First-principles data

Compound  Space group  System  Functional  Remark  As–Si distance for the 2 nearest Si atoms among the neighbors of As and of its initial site [Å]  As–Si stretching force constant for the 2 nearest Si atoms among the neighbors of As and of its initial site [eV/Å²]  As–Si distance for the 3rd nearest Si atom among the neighbors of As and of its initial site [Å]  k<sub>stretch</sub>(As–Si) for the 3rd closest Si to As among those adjacent to it or to its initial site [eV/Å²]
beta-silicon nitride  #176  arsenic incorporated on the nitrogen sublattice, 6h N site, q = -2, As off-site  PBEsol  its small supercell probably lowers the symmetry  2.23  13.1  2.24  11.1